Computed values

MoSi2 (C11b), (114)[1-10] symmetric tilt GB, S on Mo site, solute swapped for a Mo atom 2.6 Å from the plane of the boundary, one per 0.81 nm² of boundary area
functional: r2SCAN meta-GGA
remark: not checked against measurements
impurity segregation energy with respect to a substitutional lattice site in bulk MoSi2 (negative if bound): -1.15 eV

substitutional C on Si sites at the MoSi2(110)/TiN(111) interface (tetragonal MoSi2, Ti-terminated TiN), areal solute density 1/0.71 nm⁻², commensurate 4:9 surface cells, θ = 0.1°, ε(TiN) = 0.9%, 0.6%
functional: GGA-PBEsol
remark: not checked against measurements; an idealized interface, with no sites tried inside the TiN; the solute relaxes over 1 Å off that site
ΔE_seg for the lowest-energy segregation site, bulk MoSi2 substitutional reference (negative = attractive): -1.69 eV